Sn_W in cubic BaW4O12 (Im-3m, cubic) (1 in 8) was studied in hybrid DFT (HSE06), where its average DOS within approximately ±0.4 eV of the Fermi level equals 0.073 states/eV per atom.
Within hybrid DFT (HSE06), Au substituting for Nb (5-fold site) in γ-Nb4N3 (I4/mmm) (1 in 20) is found to have an average DOS within approximately ±0.4 eV of the Fermi level of 0.308 states/eV per atom.
H_i^0 in monoclinic Zr5SnSb2 (C2/c, monoclinic) (32-atom cell) was studied in r2SCAN+SOC, where its average DOS within approximately ±0.4 eV of the Fermi level equals 0.694 states/eV per atom.
Within r2SCAN+rVV10, Ge_Si (site 4 of 4) in monoclinic Co5Ni3Si4 (Pm, monoclinic) (1 in 8) is found to have an average DOS within approximately ±0.4 eV of the Fermi level of 0.777 states/eV per atom.
Within DFT (r2SCAN), N_O (site 2 of 5) in monoclinic TaTi5O12 (C2/m, monoclinic) (1 in 24) is found to have an average DOS within approximately ±0.4 eV of the Fermi level of 0.406 states/eV per atom.
V_Fe^0 (4-fold site) in trigonal Fe6SiGe2 (P31m, trigonal) (27-atom cell) was studied in DFT-PBEsol, where its average DOS within approximately ±0.4 eV of the Fermi level equals 0.777 states/eV per atom, its degree of spin polarisation around E_F equals -57.84 %, its net μ_spin per cell equals 34.09 μB and its max. atomic spin moment m_s equals 2.355 μB.
Within r2SCAN-L, orthorhombic titanium monoboride (Pnma, orthorhombic) is found to have an average DOS within approximately ±0.4 eV of the Fermi level of 0.526 states/eV per atom.
Within AM05, orthorhombic Mg2Ti3In (Amm2, orthorhombic) is found to have an average DOS within approximately ±0.4 eV of the Fermi level of 1.083 states/eV per atom.
Within AM05, V_Ti^0 in cubic Sr2TiAlO6 (Fm-3m, cubic) (40-atom cell) is found to have an average DOS within approximately ±0.4 eV of the Fermi level of 0.754 states/eV per atom.
monoclinic Mo2V2S3Se5 (Pm, monoclinic) was studied in BEEF-vdW, where its average DOS within approximately ±0.4 eV of the Fermi level equals 0.547 states/eV per atom.
Br substituting for B in V3B2 (P4/mbm) (1 in 12) was studied in hybrid DFT (HSE06), where its average DOS within approximately ±0.4 eV of the Fermi level equals 0.255 states/eV per atom.
hexagonal Hf3Zr3In (P63/m, hexagonal) was studied in hybrid DFT (HSE06), where its average DOS within approximately ±0.4 eV of the Fermi level equals 0.696 states/eV per atom.
Within hybrid DFT (HSE06), tetragonal HfPd5Al (P4/mmm, tetragonal) (remark: doubtful) is found to have an average DOS within approximately ±0.4 eV of the Fermi level of 0.148 states/eV per atom.
Within DFT-PBEsol, V_La^0 (next to 1 As, 2 Ge and 3 Te) in triclinic La6Ge2AsTe3 (P-1, triclinic) (36-atom cell) is found to have an average DOS within approximately ±0.4 eV of the Fermi level of 0.392 states/eV per atom.
Sb_Sn (site 2 of 2) in tetragonal NbPd12Sn3 (P4/mmm, tetragonal) (1 in 6) was studied in DFT-PBEsol, where its average DOS within approximately ±0.4 eV of the Fermi level equals 0.423 states/eV per atom.
Within r2SCAN+rVV10, Nb_Ti in cubic TiTaCr4 (F-43m, cubic) (1 in 4) is found to have an average DOS within approximately ±0.4 eV of the Fermi level of 0.738 states/eV per atom.
Within MS-B86bl, V_Ti^0 (site 3 of 3) in tetragonal Ti5Fe4Ga (P4/mmm, tetragonal) (40-atom cell) is found to have an average DOS within approximately ±0.4 eV of the Fermi level of 0.351 states/eV per atom.
tetragonal Ba2IrAgN (P4/mmm, tetragonal) was studied in TM, where its average DOS within approximately ±0.4 eV of the Fermi level equals 0.387 states/eV per atom.
Within DFT (r2SCAN), Ca3Hg2As3P (Cm) is found to have an average DOS within approximately ±0.4 eV of the Fermi level of 0.087 states/eV per atom and a Ca3Hg2As4–Ca3Hg2P4 mixing energy (C2/m endmembers as reference) of 7.342 meV atom⁻¹.
orthorhombic Ti2NbNi3Cu3Al3 (Imm2, orthorhombic) was studied in BLYP, where its average DOS within approximately ±0.4 eV of the Fermi level equals 0.395 states/eV per atom.
δ1-molybdenum mononitride was studied in PBEsol+SOC, where its average DOS within approximately ±0.4 eV of the Fermi level equals 0.562 states/eV per atom.
Ta_Nb in tetragonal TiNbCN (I41md, tetragonal) (1 in 8) was studied in hybrid DFT (HSE06), where its average DOS within approximately ±0.4 eV of the Fermi level equals 0.252 states/eV per atom.
Pb_In (12-fold site) in tetragonal YbCoIn5 (P4/mmm, tetragonal) (1 in 20) was studied in DFT (r2SCAN) (remark: doubtful: the average over energy may be far from the value at the Fermi level itself, and can even change the other way), where its average DOS within approximately ±0.4 eV of the Fermi level equals 1.277 states/eV per atom.
A neutral Sc vacancy in ScRhCoIn (F-43m) (32-atom cell) was studied in DFT (r2SCAN), where its average DOS within approximately ±0.4 eV of the Fermi level equals 0.454 states/eV per atom.
Within DFT-PBEsol, Ti_Sc in tetragonal ScPt2Si2 (P4/nmm, tetragonal) (1 in 8) is found to have an average DOS within approximately ±0.4 eV of the Fermi level of 0.409 states/eV per atom.
Within hybrid DFT (HSE06), triclinic Ta5Cu4Ge4 (P-1, triclinic) is found to have an average DOS within approximately ±0.4 eV of the Fermi level of 0.225 states/eV per atom.
Within mBEEF, Ag7AuAl6 (Amm2) is found to have an average DOS within approximately ±0.4 eV of the Fermi level of 0.239 states/eV per atom.
Rh_Si (next to 6 Co and 3 Ti) in trigonal TiCoSi (P31m, trigonal) (1 in 9) was studied in hybrid DFT (HSE06), where its average DOS within approximately ±0.4 eV of the Fermi level equals 0.368 states/eV per atom.
tetragonal SrCu4Sn2 (I4/mcm, tetragonal) was studied in rev-vdW-DF2, where its average DOS within approximately ±0.4 eV of the Fermi level equals 0.295 states/eV per atom.
Within DFT (LDA), tetragonal BaMgPt2In (I-4m2, tetragonal) is found to have an average DOS within approximately ±0.4 eV of the Fermi level of 0.460 states/eV per atom.
B_i^0 in tetragonal Ba2MgPd4Sb3 (P-4m2, tetragonal) (30-atom cell) was studied in DFT (r2SCAN), where its average DOS within approximately ±0.4 eV of the Fermi level equals 0.388 states/eV per atom.
Pd_Ti in rocksalt titanium carbide (Fm-3m, cubic) (1 in 16) was studied in DFT (r2SCAN), where its average DOS within approximately ±0.4 eV of the Fermi level equals 0.144 states/eV per atom.